With r²SCAN, we obtain for the Co-Sn compound CoSn (P6_3/mmc) an average Bader volume per Co atom of 14.1 Å³ and an average Bader volume per Sn atom of 20.5 Å³. Calculations on K4AtBr3 (Cmmm) with r2SCAN+rVV10 yield an average Bader volume per K atom of 22.4 Å³, an average Bader volume per At atom of 63.0 Å³ and an average Bader volume per Br atom of 49.7 Å³. With r²SCAN, we obtain for the Ag-Au-In compound Ag2Au3In2 (C2/m) an average Bader volume per Ag atom of 17.7 Å³, an average Bader volume per Au atom of 20.3 Å³ and an average Bader volume per In atom of 17.2 Å³. Calculations on the Sr-Ni-Zn compound Sr3Ni4Zn2 (C2/m) with r²SCAN yield an average Bader volume per Sr atom of 20.5 Å³, an average Bader volume per Ni atom of 20.6 Å³ and an average Bader volume per Zn atom of 20.3 Å³. Calculations on YPuNBr3 (C2/m) with r2SCAN+rVV10 yield an average Bader volume per Y atom of 14.6 Å³, an average Bader volume per Pu atom of 20.5 Å³, an average Bader volume per N atom of 16.9 Å³ and an average Bader volume per Br atom of 34.6 Å³. Calculations on the Ag-Zn-Ga compound Ag4Zn5Ga2 (P2/m) with r²SCAN yield an average Bader volume per Ag atom of 17.8 Å³, an average Bader volume per Zn atom of 14.2 Å³ and an average Bader volume per Ga atom of 16.1 Å³. Calculations on Y3NS2 (Immm) with r²SCAN yield an average Bader volume per Y atom of 14.7 Å³, an average Bader volume per N atom of 18.3 Å³ and an average Bader volume per S atom of 25.6 Å³. Calculations on the scandium niobium carbide ScNb5C6 (C2/m) with r²SCAN yield an average Bader volume per Sc atom of 8.5 Å³, an average Bader volume per Nb atom of 10.9 Å³ and an average Bader volume per C atom of 12.2 Å³. Calculations on SmCH (C2/m) with r²SCAN yield an average Bader volume per Sm atom of 18.2 Å³, an average Bader volume per C atom of 14.1 Å³ and an average Bader volume per H atom of 10.0 Å³. Calculations on the Au-Ga compound Au3Ga (Imm2) with r²SCAN yield an average Bader volume per Au atom of 19.1 Å³ and an average Bader volume per Ga atom of 12.2 Å³. Calculations on CaFe2PN (Cmcm) with r²SCAN yield an average Bader volume per Ca atom of 11.6 Å³, an average Bader volume per Fe atom of 11.2 Å³, an average Bader volume per P atom of 18.8 Å³ and an average Bader volume per N atom of 13.6 Å³. With r²SCAN, we obtain for the Cu-Zn-Al compound Cu5ZnAl (Cmcm) an average Bader volume per Cu atom of 13.8 Å³, an average Bader volume per Zn atom of 12.8 Å³ and an average Bader volume per Al atom of 7.4 Å³. Calculations on the V-Mn-Ir-Zn compound VMnIrZn (F-43m) with r²SCAN yield an average Bader volume per V atom of 10.1 Å³, an average Bader volume per Mn atom of 11.8 Å³, an average Bader volume per Ir atom of 21.2 Å³ and an average Bader volume per Zn atom of 11.5 Å³. Calculations on the barium indium titanium oxide Ba2InTiO6 (Fm-3m) with r²SCAN yield an average Bader volume per Ba atom of 21.8 Å³, an average Bader volume per In atom of 11.0 Å³, an average Bader volume per Ti atom of 6.8 Å³ and an average Bader volume per O atom of 13.1 Å³. Calculations on MgV2Ni9 (P4/mmm) with r²SCAN yield an average Bader volume per Mg atom of 4.8 Å³, an average Bader volume per V atom of 9.0 Å³ and an average Bader volume per Ni atom of 12.3 Å³. Calculations on Mn2Co2Ir2GaAl (P-4m2) with r²SCAN yield an average Bader volume per Mn atom of 9.9 Å³, an average Bader volume per Co atom of 12.5 Å³, an average Bader volume per Ir atom of 21.8 Å³, an average Bader volume per Ga atom of 11.2 Å³ and an average Bader volume per Al atom of 5.1 Å³. Calculations on the Fe-Ir-Zn compound Fe2Ir6Zn (P4_2/mnm) with r²SCAN yield an average Bader volume per Fe atom of 9.6 Å³, an average Bader volume per Ir atom of 15.8 Å³ and an average Bader volume per Zn atom of 10.3 Å³. Calculations on the In-Ga-Al compound In3Ga8Al3 (Immm) with r²SCAN yield an average Bader volume per In atom of 23.0 Å³, an average Bader volume per Ga atom of 20.0 Å³ and an average Bader volume per Al atom of 14.9 Å³. Calculations on Rb4BiF (Cmcm) with r2SCAN+rVV10 yield an average Bader volume per Rb atom of 32.4 Å³, an average Bader volume per Bi atom of 80.7 Å³ and an average Bader volume per F atom of 17.8 Å³. With r²SCAN, we obtain for the vanadium tungsten boride VW2B4 (Immm) an average Bader volume per V atom of 8.2 Å³, an average Bader volume per W atom of 12.8 Å³ and an average Bader volume per B atom of 7.8 Å³. With r2SCAN+U, we obtain for the zinc manganese tantalum oxide Zn3Mn2Ta4O16 (P1) an average Bader volume per Zn atom of 9.6 Å³, an average Bader volume per Mn atom of 8.2 Å³, an average Bader volume per Ta atom of 9.2 Å³ and an average Bader volume per O atom of 12.9 Å³. Calculations on the mercury cadmium fluoride Hg4CdF10 (I4/m) with r²SCAN yield an average Bader volume per Hg atom of 17.2 Å³, an average Bader volume per Cd atom of 13.9 Å³ and an average Bader volume per F atom of 12.7 Å³. With r²SCAN, we obtain for the rubidium tin fluoride Rb2SnF8 (C2/m) an average Bader volume per Rb atom of 27.4 Å³, an average Bader volume per Sn atom of 9.2 Å³ and an average Bader volume per F atom of 16.6 Å³. Calculations on the rubidium thallium plutonium bromide Rb3Tl3PuBr8 (R-3m) with r2SCAN+U yield an average Bader volume per Rb atom of 29.6 Å³, an average Bader volume per Tl atom of 34.6 Å³, an average Bader volume per Pu atom of 25.4 Å³ and an average Bader volume per Br atom of 43.6 Å³.